Task: estimate the revPBE result for spinel ZnSc<sub>2</sub>O<sub>4</sub> (remark: doubtful: it includes the strain energy of another functional's geometry).
Answer: heat of formation -2.74 eV atom⁻¹

Task: estimate the DFT (r2SCAN) result for NiPd [No. 187].
Answer: heat of formation 0.10 eV atom⁻¹

Q: What does DFT (r2SCAN) give for Pb<sub>2</sub>TiTaO<sub>6</sub> [No. 87] (remark: doubtful: it includes the strain energy of another functional's geometry)?
A: The heat of formation is -2.45 eV atom⁻¹.

Task: estimate the BLYP result for SnSiO<sub>4</sub> [No. 109] (remark: doubtful: it includes the strain energy of another functional's geometry).
Answer: heat of formation -1.86 eV atom⁻¹